Simulation summary

[HSE06] Ta₂NbIn (space group P4/mmm) (remark: doubtful: it includes the strain energy of another functional's geometry): formation energy per atom = -0.05 eV/atom
[r2SCAN] Sc₅BN₆ (space group P2/m): V/N = 10.7 A^3/atom
[MACE-MPA-0 (machine-learned potential)] ZnHfO₃ (space group R3c) (remark: doubtful): formation energy per atom = -2.80 eV/atom
[AM05] PdPtSi₂ (space group Pmc2₁): electronic density of states near the Fermi level (within about 0.2 eV) = 0.263 states/eV per atom
[PET-OMat-S (machine-learned potential)] AgBa₂Br₅ (space group C2/c): formation energy per atom = -1.89 eV/atom
[r2SCAN] YTaGe (space group P4/nmm), on the lattice of YZrGe: basal-plane ρe-ph at 300 K = 67.78 micro-ohm cm, phonon-induced electrical resistivity in the c direction at 300 K = 187.6 micro-ohm cm, λep = 0.548, average distance an electron travels between collisions at 300 K = 2.793 nm
[N12] CdSc₂S₄ (space group P-42m), on the lattice of CdAl2S4: static relative permittivity = 9.3
[HSE06] ordered V₂Si₀.₂₅Ge₀.₇₅ (space group P422): formation energy per atom = -0.33 eV/atom
[PBEsol] LuPO4 (space group P4/nbm): mean high-frequency relative permittivity = 3.781, directionally averaged long-wavelength refractive index = 1.944, Δn (ne − no) = -0.016 [lab value: LuPO4 (I41/amd): refractive index 1.675 (at 589 nm, in the basal plane)]
[TM] Ra₄As₃PH₄ (space group R3m): direction-averaged hole mass mh (harmonic mean) = 0.302 m₀, RaAsH–RaPH mixing energy (R3m endmembers as reference) = 1.903 meV atom⁻¹
[LDA] ordered Mg₀.₂Zn₀.₈S₀.₂Se₀.₈ (space group I-4m2), +2% uniaxial strain along [001], other dimensions held: E_strained − E_unstrained = 2.483 meV atom⁻¹, σ (uniaxial, tension positive) = 1.762 GPa
[HSE06] HfZn2Si (space group P4/mmm): formation energy per atom = -0.32 eV/atom
[r2SCAN] Co₃Ga₂Ge (space group Cmmm), +1.2% shear strain between [100] and [001]: softest optical mode frequency at q = 0 (negative if unstable) = 107.7 cm⁻¹
[r2SCAN] Pb4Se2STe (space group Cm), +2% uniaxial strain along [001]: softest optical mode frequency at q = 0 (negative if unstable) = 24.99 cm⁻¹
[rVV10] ordered GaSn₀.₇₅Ge₀.₂₅Se (space group Cm): electronic density of states near the Fermi level (within about 0.4 eV) = 0.219 states/eV per atom, GaGeSe–GaSnSe mixing energy (R-3m endmembers as reference) = 5.986 meV atom⁻¹
[rVV10] ThSe₂Cl₂ (space group C2/m) (remark: doubtful): direction-averaged hole mass mh (harmonic mean) = 1.008 m₀